Y4ZrRh5 (P4/mmm) by DFT-r2SCAN → mean Bader charge (Y) 1.61 e, mean Bader charge (Zr) 1.65 e, mean Bader charge (Rh) -1.62 e